Relaxed structures from a DFT study of N on O's site near the interface of amorphous Al2O3 on amorphous In3GaZn2O8

They can include metastable forms and reference structures, such as a clean host or a free molecule. Learned potentials proposed many of the starting structures, and made any amorphous part.

A periodic cell (Al52Ga10In30NO157Zn20, charge +3, net moment 2 μB), relaxed in r2SCAN:
270
Lattice="11 0 0 0 11 0 0 0 26.1985" pbc="T T T"
O 0.327 10.065 0.235
O 7.557 9.457 0.301
In 8.258 3.437 0.484
In 2.585 3.756 0.669
O 5.578 7.162 0.669
Zn 6.883 0.199 0.821
Zn 3.58 0.354 0.777
O 9.278 5.093 1.067
Ga 5.776 5.271 1.058
In 3.5 7.461 1.101
In 9.418 9.117 1.137
O 6.019 3.167 1.2
O 1.353 7.723 1.172
O 3.897 5.223 1.43
In 0.123 6.019 1.41
Zn 0.095 2.405 1.642
O 3.309 9.682 1.747
O 9.237 2.2 1.825
O 3.351 2.032 1.934
Zn 1.373 9.718 1.945
O 1.104 3.947 2.293
O 9.505 7.44 2.404
O 5.897 0.092 2.499
O 0.909 0.778 2.626
O 8.937 10.486 2.708
O 6.593 5.616 2.78
Zn 8.529 5.673 2.753
In 5.383 2.108 2.851
O 4.038 7.284 3.17
Zn 4.201 5.212 3.4
Ga 2.402 1.526 3.473
In 4.415 9.512 3.52
Ga 10.416 0.08 3.625
O 0.65 6.473 3.636
O 0.294 9.394 3.605
Zn 9.031 2.652 3.667
O 7.26 1.943 3.951
O 9.601 4.462 4.115
Ga 10.266 7.699 4.096
O 4.782 3.558 4.242
In 7.39 10.712 4.238
O 3.661 0.417 4.305
In 0.767 4.425 4.345
Zn 2.413 7.141 4.271
O 6.236 8.97 4.295
In 6.478 6.916 4.523
O 10.196 1.453 4.819
O 2.7 5.312 4.84
O 1.86 2.581 4.895
O 8.595 7.099 4.987
O 3.087 8.749 5.217
Zn 1.299 9.419 5.27
In 6.557 2.779 5.694
O 6.95 4.883 5.693
O 8.956 10.188 5.713
O 10.95 8.033 5.853
Zn 4.471 0.48 6.05
In 3.404 3.83 6.008
O 6.493 0.503 6.085
In 9.018 4.996 6.071
O 5.276 6.946 6.246
Zn 1.377 1.528 6.518
O 4.727 2.356 6.628
O 0.225 4.699 6.6
O 1.05 10.639 6.687
In 9.525 0.897 6.788
O 8.454 2.862 6.805
In 8.937 8.402 6.836
Zn 0.452 6.583 7.055
In 4.029 8.32 7.099
Zn 5.93 5.462 7.24
O 2.309 2.879 7.604
O 9.396 6.43 7.575
O 4.366 10.4 7.689
O 1.901 7.724 7.808
O 7.17 8.803 7.931
O 4.23 4.747 7.989
Ga 0.969 9.381 8.037
O 0.048 1.667 8.083
In 6.572 10.841 8.117
In 0.505 3.679 8.532
In 4.143 2.611 8.638
O 10.267 8.964 8.571
O 8.526 0.626 8.703
In 7.874 2.825 8.831
O 6.883 4.81 8.861
O 6.024 1.757 9.016
Zn 8.536 5.805 9.162
O 4.318 8.053 9.21
O 9.584 4.116 9.504
Zn 1.206 0.864 9.595
O 1.805 9.992 9.552
Zn 2.356 7.408 9.718
In 6.552 8.246 9.818
In 4.849 5.367 9.892
In 3.879 10.232 9.883
O 3.073 1.386 10.146
O 1.68 3.999 10.242
O 6.024 10.235 10.241
Ga 10.187 8.163 10.261
O 8.522 7.312 10.371
O 0.586 7.008 10.578
O 4.656 3.448 10.651
In 9.253 0.448 10.75
O 0.05 1.488 10.969
Zn 6.008 1.957 11.007
O 8.001 2.175 10.952
O 6.024 6.605 10.998
O 3.216 6.257 11.07
Ga 2.942 2.969 11.228
O 9.87 9.579 11.406
In 9.125 3.808 11.546
In 1.371 5.392 11.847
O 3.813 9.511 11.906
Zn 7.817 6.893 12.222
In 4.525 7.454 12.244
O 5.491 1.181 12.628
O 10.828 3.656 12.591
O 7.828 4.968 12.577
Zn 5.664 10.292 12.644
O 6.296 8.447 12.745
Ga 0.232 1.716 12.831
O 2.645 3.824 12.81
O 9.771 0.547 13.133
N 2.029 0.654 13.141
Ga 9.913 9.498 13.333
O 8.806 7.962 13.51
In 2.459 9.427 13.48
O 0.649 5.763 13.776
O 0.568 8.663 13.824
O 2.88 1.155 13.88
O 3.367 7.545 13.894
O 5.694 3.825 14.107
Ga 6 1.977 14.187
Al 7.522 4.296 14.215
Zn 3.823 4.174 14.272
O 7.796 2.464 14.397
Al 10.975 4.188 14.395
O 0.425 2.388 14.579
O 6.373 10.469 14.636
In 7.161 8.532 14.674
Al 0.607 7.16 14.829
O 9.31 4.575 14.863
O 9.485 10.003 15.124
In 9.138 1.071 15.235
O 7.199 5.744 15.33
O 2.962 9.458 15.545
O 3.978 5.722 15.743
Al 3.57 7.615 15.733
O 5.263 1.552 15.892
O 10.147 7.202 15.888
O 5.537 7.674 15.931
Al 8.906 5.915 15.955
O 1.869 6.904 16.02
O 2.999 3.405 16.098
O 0.713 4.346 16.136
Al 6.107 0.027 16.273
Al 1.082 2.538 16.277
Al 5.672 5.84 16.324
Al 9.751 8.884 16.446
Al 2.32 5.159 16.457
Al 1.896 10.351 16.561
O 8.037 8.408 16.707
O 7.75 0.405 16.821
O 1.883 1.058 16.805
O 10.261 2.105 16.796
Al 4.487 2.81 16.903
O 0.331 9.607 17.034
O 5.613 4.18 17.166
O 5.433 9.807 17.365
O 8.751 5.028 17.485
Al 6.464 8.227 17.504
Al 9.393 3.381 17.577
O 3.733 7.748 17.795
O 7.752 2.812 17.993
O 6.514 6.365 17.974
Al 7.07 4.476 18.154
O 2.601 10.236 18.241
O 2.351 5.267 18.256
Al 7.768 1.123 18.417
O 4.112 2.009 18.424
Al 4.09 9.35 18.397
Al 2.446 1.167 18.721
O 1.314 2.642 18.709
Al 0.777 9.581 18.796
Al 2.632 6.898 18.881
O 6.33 0.514 19.21
O 10.037 3.447 19.231
O 1.268 7.944 19.194
Al 1.165 4.361 19.265
O 6.709 8.515 19.269
O 10.102 9.077 19.335
O 9.248 0.838 19.375
O 0.775 0.241 19.529
Al 10.802 1.837 19.529
O 10.997 5.674 19.488
Al 7.138 6.792 19.716
O 7.411 4.764 19.897
Al 10.608 7.391 19.941
Al 4.983 1.545 19.986
Al 9.352 5.008 20.008
O 8.872 6.784 19.986
O 4.443 9.347 20.173
Al 9.39 10.332 20.313
O 3.26 0.908 20.412
Al 6.287 9.967 20.357
O 3.384 6.709 20.475
O 1.886 4.263 20.93
O 5.87 6.396 20.913
O 5.844 2.83 20.975
O 7.888 10.194 21.111
O 0.415 1.93 21.247
Al 4.749 7.757 21.29
O 5.465 0.371 21.427
Al 6.07 4.638 21.364
Al 0.906 0.215 21.505
O 2.006 9.816 21.536
Al 3.718 10.502 21.506
O 9.764 4.644 21.684
Al 2.926 5.511 21.686
O 0.063 7.417 21.655
O 10.358 10.43 21.756
O 6.08 8.792 21.985
Al 1.351 3.07 22.141
Al 6.442 1.67 22.321
O 4.332 4.587 22.257
Al 1.625 8.147 22.41
Al 0.042 5.748 22.584
O 3.547 8.205 22.578
O 8.114 2.258 22.698
Al 7.476 9.546 22.705
O 1.818 6.29 22.802
O 7.13 4.835 22.86
O 2.75 2.413 23.041
Al 8.742 4.033 23.003
O 0.593 4.032 23.35
O 3.907 10.868 23.332
O 0.983 0.454 23.424
Al 10.373 9.976 23.448
O 8.916 8.872 23.495
O 6.972 0.069 23.59
Al 4.12 3.405 23.563
O 5.553 2.375 23.72
Al 2.612 0.862 23.915
O 9.807 5.868 23.862
O 0.691 8.815 23.877
O 4.954 6.41 24.146
Al 4.103 7.89 24.217
Al 8.495 1.476 24.281
Al 6.509 5.74 24.276
Al 5.356 10.782 24.371
Al 9.207 7.364 24.475
O 9.791 0.296 24.58
O 9.284 3.323 24.619
O 5.361 9.073 24.828
O 7.512 7.093 24.88
Al 0.01 3.852 24.989
O 3.998 3.376 25.343
Al 0.474 0.604 25.379
O 2.781 8.058 25.352
O 2.292 0.624 25.585
Al 5.676 2.577 25.63
O 6.579 4.571 25.61
Al 0.988 8.407 25.643
O 7.439 1.744 25.7
O 10.236 7.767 25.845
O 5.157 0.744 25.856
O 0.384 2.32 25.879
Al 6.527 8.205 25.857
O 1.01 4.933 25.978

A periodic cell (Al52Ga10In30NO157Zn20, charge +2, net moment 1 μB), relaxed in r2SCAN:
270
Lattice="11 0 0 0 11 0 0 0 26.1985" pbc="T T T"
O 0.395 10.126 0.214
O 7.569 9.449 0.291
In 8.336 3.472 0.362
In 2.563 3.751 0.586
O 5.615 7.119 0.638
Zn 6.897 0.186 0.845
Zn 3.603 0.357 0.761
Ga 5.786 5.229 1.046
O 9.304 5.151 1.018
In 3.533 7.437 1.095
In 9.439 9.162 1.132
O 6.023 3.17 1.169
O 1.388 7.765 1.208
O 3.9 5.197 1.398
In 0.141 6.072 1.415
Zn 0.084 2.478 1.581
O 3.319 9.691 1.73
O 9.229 2.246 1.776
O 3.352 2.043 1.911
Zn 1.381 9.754 1.938
O 1.085 4.016 2.257
O 9.488 7.5 2.43
O 5.861 0.097 2.503
O 0.872 0.819 2.57
O 8.892 10.548 2.642
Zn 8.522 5.723 2.692
In 5.383 2.131 2.811
O 6.596 5.593 2.762
O 4.015 7.252 3.162
Ga 2.386 1.526 3.423
Zn 4.125 5.169 3.367
In 4.375 9.482 3.521
Ga 10.371 0.139 3.553
Zn 8.96 2.69 3.604
O 0.263 9.455 3.615
O 0.583 6.523 3.701
O 7.226 1.946 3.946
O 9.527 4.488 4.056
Ga 10.221 7.772 4.14
O 4.732 3.532 4.226
O 6.208 8.922 4.239
In 7.326 10.69 4.205
O 3.52 0.336 4.314
In 0.691 4.427 4.299
Zn 2.369 7.129 4.26
In 6.423 6.867 4.515
O 10.144 1.473 4.785
O 1.804 2.59 4.81
O 2.644 5.288 4.793
O 8.571 7.114 5.002
O 3.039 8.704 5.2
Zn 1.333 9.558 5.215
O 8.899 10.133 5.612
In 6.453 2.785 5.67
O 6.844 4.907 5.667
O 10.93 8.139 5.949
Zn 4.402 0.42 6.038
In 3.321 3.825 6
In 8.909 4.981 6.025
O 6.434 0.485 6.057
O 5.231 6.906 6.244
Zn 1.204 1.542 6.354
O 0.092 4.646 6.487
O 4.63 2.308 6.592
In 9.258 0.92 6.666
O 8.316 2.925 6.776
In 8.815 8.39 6.837
O 1.212 10.606 6.791
Zn 0.353 6.49 6.963
In 3.935 8.219 7.085
Zn 5.872 5.434 7.292
O 2.169 2.878 7.52
O 9.317 6.396 7.563
O 4.345 10.284 7.634
O 10.875 1.643 7.846
O 1.829 7.498 7.757
Ga 0.811 9.104 7.834
O 7.058 8.757 7.917
O 4.151 4.722 7.955
In 6.479 10.814 8.143
In 0.334 3.622 8.406
O 8.373 0.641 8.535
In 4.037 2.575 8.581
O 10.12 8.969 8.568
In 7.807 2.706 8.862
O 6.779 4.758 8.919
Zn 0.996 0.501 9.063
O 5.917 1.739 9.096
Zn 8.437 5.77 9.145
O 4.211 7.94 9.19
O 9.461 4.058 9.471
O 1.668 9.622 9.45
O 2.901 1.112 9.668
Zn 2.145 7.509 9.754
In 6.382 8.121 9.753
In 3.714 10.11 9.779
In 4.579 5.243 9.961
O 1.504 4.038 10.091
O 5.834 10.106 10.231
Ga 10.009 8.242 10.275
O 8.371 7.313 10.385
O 4.234 3.31 10.598
O 0.368 7.044 10.614
O 0.452 1.379 10.71
Ga 2.124 2.425 10.788
O 8.059 2.045 11.026
Zn 5.721 2.057 11.035
O 5.832 6.515 11.03
O 3.019 6.291 11.101
In 9.637 0.688 11.361
In 9.024 3.801 11.534
O 9.807 9.605 11.602
In 1.206 5.421 11.749
O 3.637 9.498 11.9
Zn 7.595 6.785 12.203
In 4.397 7.456 12.26
Zn 5.615 10.274 12.313
O 10.81 3.932 12.417
O 5.45 1.124 12.625
O 7.705 4.875 12.619
N 2.321 2.499 12.655
O 6.206 8.476 12.732
O 2.679 3.729 13.024
O 10.188 1.15 13.343
Ga 9.937 8.99 13.372
O 8.658 7.671 13.58
In 2.505 9.402 13.648
Ga 0.976 1.53 13.689
O 0.633 8.402 13.78
O 0.869 5.669 13.918
O 3.394 7.483 14.001
O 5.638 3.692 14.15
Ga 6.003 1.809 14.231
Al 10.89 4.237 14.158
Al 7.437 4.213 14.268
O 7.775 2.413 14.431
O 1.582 0.034 14.509
Zn 3.859 4.211 14.532
In 7.08 8.644 14.645
O 6.423 10.624 14.698
O 0.761 2.907 14.877
O 9.352 4.58 14.887
Al 0.732 7.064 14.942
O 9.439 9.948 14.902
In 9.164 1.076 15.283
O 7.183 5.648 15.375
O 3.08 9.335 15.724
O 4.038 5.725 15.891
Al 8.897 5.978 15.913
O 10.194 7.226 15.856
Al 3.638 7.597 15.86
O 5.27 1.568 15.994
O 5.605 7.683 15.965
O 1.909 6.84 16.196
O 2.994 3.494 16.304
Al 1.882 10.51 16.275
Al 6.174 0.078 16.38
Al 5.733 5.854 16.437
Al 9.779 8.932 16.353
Al 1.154 2.635 16.637
O 8.075 8.444 16.641
Al 2.355 5.177 16.727
O 10.335 2.061 16.812
O 7.857 0.397 16.871
O 2.015 1.128 16.904
O 0.326 9.705 16.924
Al 4.538 2.843 17.014
O 0.618 4.336 17.104
O 5.701 4.178 17.27
O 5.506 9.826 17.415
Al 9.73 3.582 17.515
O 8.85 5.146 17.483
Al 6.54 8.259 17.523
O 8.005 2.887 17.923
O 3.847 7.731 17.871
O 6.607 6.405 17.998
Al 7.242 4.473 18.145
O 2.61 10.245 18.216
Al 7.91 1.228 18.424
Al 4.098 9.383 18.372
O 4.167 2.008 18.493
O 2.546 5.302 18.471
Al 0.844 9.618 18.675
Al 2.509 1.103 18.75
O 1.398 2.582 18.79
Al 2.711 6.96 18.977
Al 1.101 4.39 19.126
O 6.448 0.592 19.208
O 1.327 7.998 19.178
O 10.172 3.51 19.283
O 6.828 8.551 19.273
O 10.157 9.105 19.281
O 9.323 0.888 19.437
O 0.026 5.756 19.524
O 0.81 0.218 19.561
Al 10.872 1.855 19.576
Al 7.214 6.826 19.729
O 7.505 4.771 19.903
Al 5.041 1.533 19.993
Al 10.669 7.455 19.953
Al 9.423 5.065 20.073
O 8.921 6.838 20.091
O 4.531 9.364 20.164
Al 6.377 9.991 20.334
Al 9.476 10.344 20.303
O 3.331 0.867 20.446
O 3.441 6.79 20.564
O 1.861 4.303 20.9
O 5.929 6.406 20.898
O 5.9 2.844 20.956
O 7.972 10.205 21.117
O 0.451 1.909 21.296
Al 6.114 4.654 21.328
Al 4.825 7.774 21.317
O 5.554 0.365 21.437
Al 0.964 0.194 21.483
Al 3.781 10.458 21.531
Al 2.958 5.494 21.646
O 2.067 9.814 21.571
O 0.159 7.434 21.667
O 9.777 4.686 21.769
O 10.425 10.401 21.764
O 6.172 8.782 21.99
Al 1.406 3.091 22.104
O 4.373 4.573 22.213
Al 6.454 1.702 22.276
Al 1.713 8.155 22.423
Al 0.165 5.768 22.592
O 3.644 8.298 22.605
O 8.145 2.154 22.702
Al 7.582 9.503 22.687
O 7.169 4.785 22.834
O 1.942 6.322 22.813
Al 8.727 3.882 22.941
O 2.8 2.396 22.993
O 0.711 4.068 23.329
O 3.969 10.89 23.352
O 1.016 0.424 23.461
Al 4.157 3.396 23.524
O 9.017 8.859 23.504
Al 10.484 9.985 23.462
O 5.599 2.363 23.699
O 7.055 10.987 23.655
Al 2.65 0.874 23.906
O 0.77 8.802 23.9
O 10.15 5.945 24.029
O 5.037 6.412 24.092
Al 6.58 5.719 24.247
Al 4.152 7.869 24.225
Al 8.382 1.234 24.251
Al 5.401 10.744 24.388
Al 9.323 7.374 24.506
O 9.821 0.285 24.591
O 9.299 3.481 24.584
O 5.399 9.046 24.849
Al 10.988 4.102 24.92
O 7.606 7.062 24.857
O 4.034 3.382 25.302
Al 0.501 0.706 25.365
O 2.833 8.037 25.368
O 2.327 0.754 25.591
Al 5.705 2.578 25.611
O 6.606 4.553 25.582
O 7.468 1.737 25.684
Al 1.042 8.438 25.662
O 0.392 2.457 25.825
Al 6.584 8.163 25.84
O 5.197 0.735 25.855
O 10.279 7.834 25.907
O 1.077 5.044 25.976

A periodic cell (Al52Ga10In30NO157Zn20, charge +2, net moment 1 μB), relaxed in r2SCAN:
270
Lattice="11 0 0 0 11 0 0 0 26.1985" pbc="T T T"
O 0.335 10.077 0.233
O 7.555 9.477 0.304
In 8.261 3.448 0.489
In 2.59 3.734 0.667
O 5.587 7.183 0.679
Zn 6.874 0.216 0.823
Zn 3.607 0.351 0.775
Ga 5.779 5.284 1.044
O 9.297 5.095 1.063
In 3.497 7.463 1.064
In 9.417 9.123 1.131
O 6.028 3.175 1.189
O 1.345 7.733 1.164
O 3.897 5.229 1.394
In 0.13 6.024 1.404
Zn 0.084 2.394 1.651
O 3.307 9.675 1.728
O 9.224 2.21 1.845
O 3.36 2.011 1.944
Zn 1.371 9.729 1.949
O 1.115 3.924 2.293
O 9.468 7.458 2.409
O 5.878 0.109 2.504
O 0.892 0.764 2.628
O 6.625 5.6 2.748
O 8.94 10.481 2.724
Zn 8.564 5.637 2.766
In 5.4 2.142 2.857
O 3.99 7.273 3.136
Zn 4.134 5.227 3.374
Ga 2.398 1.502 3.475
In 4.391 9.479 3.51
O 0.588 6.443 3.607
O 0.296 9.379 3.626
Ga 10.417 0.064 3.65
Zn 9.02 2.611 3.704
O 7.248 1.916 3.982
O 9.588 4.426 4.125
Ga 10.239 7.691 4.099
O 4.729 3.595 4.192
Zn 2.335 7.127 4.199
In 7.383 10.677 4.242
O 3.564 0.315 4.328
In 0.738 4.381 4.348
O 6.224 8.93 4.255
In 6.489 6.871 4.468
O 2.626 5.318 4.832
O 10.197 1.417 4.87
O 1.844 2.544 4.895
O 8.582 7.044 5.001
O 3.016 8.675 5.203
Zn 1.27 9.414 5.315
O 6.98 4.746 5.704
O 8.94 10.151 5.741
In 6.578 2.659 5.78
O 10.926 8.002 5.87
In 3.4 3.837 5.961
Zn 4.433 0.362 6.053
O 6.455 0.428 6.073
In 9.016 4.922 6.114
O 5.238 6.777 6.114
O 4.647 2.268 6.516
Zn 1.421 1.511 6.585
O 0.172 4.642 6.606
O 0.914 10.654 6.727
In 8.903 8.332 6.831
In 9.617 0.811 6.873
O 8.511 2.751 6.857
In 3.977 8.1 7.019
Zn 0.429 6.524 7.067
Zn 5.984 5.424 7.245
O 2.233 2.938 7.56
O 9.409 6.377 7.631
O 4.399 10.118 7.563
O 4.24 4.71 7.892
O 1.822 7.698 7.852
O 7.154 8.694 7.904
Ga 0.868 9.356 8.06
In 6.555 10.739 8.086
O 0.074 1.559 8.416
In 4.136 2.594 8.54
In 0.476 3.658 8.6
O 10.157 8.983 8.616
O 8.504 0.499 8.69
In 7.808 2.837 8.847
O 6.914 4.823 8.833
O 6.017 1.71 8.897
O 4.437 7.722 9.069
Zn 8.629 5.666 9.25
O 3.325 1.009 9.541
O 9.566 3.952 9.637
O 1.73 9.758 9.641
Zn 1.415 0.819 9.702
In 3.89 10.048 9.719
In 4.477 5.51 9.821
In 6.51 8.036 9.762
Zn 2.047 7.626 9.861
O 1.715 4.316 10.141
O 6.036 10.063 10.181
Ga 9.994 8.18 10.284
O 8.41 7.22 10.415
O 4.458 3.463 10.528
In 9.018 0.375 10.702
O 0.356 7.072 10.719
O 7.746 2.097 10.871
Zn 5.785 2.028 10.956
O 3.029 6.506 11.086
O 5.892 6.453 11.089
Ga 2.774 3.189 11.268
O 1.664 1.756 11.401
O 9.67 9.561 11.531
In 9.113 3.399 11.745
O 3.742 9.449 11.792
In 1.257 5.537 11.939
Zn 7.677 6.587 12.214
O 9.897 1.395 12.275
In 4.486 7.45 12.304
Zn 5.582 10.302 12.287
O 10.895 3.924 12.55
O 5.381 1.146 12.587
O 7.838 4.722 12.653
O 6.241 8.551 12.708
O 2.786 4.189 12.795
Ga 0.603 1.836 12.874
Ga 9.868 8.966 13.307
In 2.473 9.462 13.5
O 8.627 7.62 13.582
N 1.286 0.205 13.706
O 0.566 8.452 13.769
O 0.762 5.763 14.007
O 3.362 7.583 13.963
Ga 6.032 1.731 14.216
O 5.709 3.625 14.206
Al 7.477 4.151 14.301
Zn 3.91 4.283 14.298
O 7.86 2.308 14.365
Al 10.959 4.26 14.382
O 0.719 2.673 14.536
In 7.049 8.676 14.611
O 6.39 10.671 14.715
O 9.329 9.967 14.824
O 0.751 0.089 14.916
O 9.315 4.495 15.014
Al 0.665 7.169 14.987
O 7.157 5.661 15.343
In 9.184 1.031 15.358
O 2.916 9.434 15.625
O 3.987 5.755 15.797
Al 3.569 7.665 15.807
Al 8.85 6.009 15.905
O 10.119 7.286 15.882
O 5.539 7.721 15.921
O 5.291 1.583 16.004
O 2.98 3.48 16.136
O 1.882 6.919 16.192
Al 1.19 2.577 16.277
Al 9.676 8.98 16.343
Al 6.154 0.096 16.416
Al 5.675 5.878 16.376
Al 1.748 10.483 16.4
O 0.584 4.335 16.479
Al 2.305 5.175 16.561
O 7.982 8.505 16.616
O 10.377 2.086 16.719
O 7.858 0.367 16.903
O 2.024 1.153 16.878
Al 4.505 2.879 16.933
O 0.181 9.717 17.019
O 5.657 4.221 17.228
Al 9.723 3.632 17.334
O 5.419 9.847 17.406
O 8.841 5.212 17.497
Al 6.452 8.278 17.499
O 7.997 2.922 17.785
O 3.775 7.763 17.831
O 6.554 6.439 17.952
Al 7.21 4.501 18.089
O 2.513 10.255 18.2
O 2.399 5.285 18.339
Al 7.879 1.293 18.405
Al 4.013 9.404 18.366
O 4.141 2.098 18.459
Al 2.491 1.204 18.712
Al 0.759 9.645 18.748
O 1.39 2.659 18.801
Al 2.62 6.944 18.898
O 10.182 3.564 19.117
O 6.403 0.658 19.153
O 1.269 8.016 19.179
Al 1.133 4.391 19.271
O 6.758 8.574 19.251
O 9.284 0.971 19.428
O 10.102 9.143 19.366
Al 10.853 1.914 19.532
O 0.038 5.774 19.517
O 0.752 0.27 19.567
Al 7.167 6.843 19.687
O 7.461 4.779 19.851
Al 5.018 1.61 19.972
Al 9.393 5.069 19.957
O 8.886 6.836 20.012
Al 10.615 7.472 19.952
O 4.459 9.399 20.139
Al 6.317 10.036 20.294
Al 9.423 10.429 20.312
O 3.293 0.931 20.396
O 3.384 6.771 20.491
O 5.89 6.43 20.872
O 5.877 2.879 20.981
O 1.865 4.326 20.959
O 7.904 10.264 21.081
O 0.414 1.974 21.275
Al 6.104 4.68 21.332
Al 4.768 7.803 21.256
O 5.506 0.414 21.382
Al 0.91 0.253 21.499
Al 3.743 10.54 21.483
O 9.797 4.659 21.639
O 2.027 9.866 21.562
Al 2.935 5.557 21.686
O 0.082 7.475 21.668
O 10.358 10.483 21.78
O 6.098 8.83 21.957
Al 1.358 3.115 22.149
O 4.349 4.631 22.248
Al 6.476 1.706 22.312
Al 1.644 8.194 22.41
Al 0.06 5.784 22.55
O 3.575 8.243 22.571
O 8.141 2.307 22.702
Al 7.491 9.592 22.661
O 7.151 4.881 22.842
O 1.831 6.336 22.814
O 2.763 2.45 23.038
Al 8.784 4.106 22.996
O 3.942 10.917 23.309
O 0.999 0.495 23.443
O 0.597 4.071 23.364
Al 4.139 3.439 23.547
O 8.912 8.903 23.483
Al 10.371 10.003 23.453
O 6.982 0.099 23.567
O 5.574 2.409 23.71
O 9.773 5.891 23.798
Al 2.637 0.893 23.906
O 0.697 8.854 23.881
O 4.959 6.428 24.171
Al 4.111 7.911 24.205
Al 8.529 1.528 24.277
Al 6.518 5.759 24.266
Al 9.202 7.388 24.445
Al 5.379 10.801 24.354
O 9.802 0.323 24.589
O 9.305 3.355 24.627
O 5.362 9.096 24.828
O 7.516 7.112 24.879
Al 0.033 3.852 24.999
O 4.008 3.384 25.334
O 2.78 8.073 25.336
Al 0.503 0.614 25.363
O 2.323 0.636 25.58
Al 5.689 2.592 25.614
O 6.59 4.589 25.602
Al 0.985 8.426 25.635
O 7.455 1.765 25.69
O 5.178 0.758 25.845
O 10.232 7.777 25.824
O 0.408 2.326 25.891
Al 6.528 8.223 25.853
O 1.024 4.941 25.986
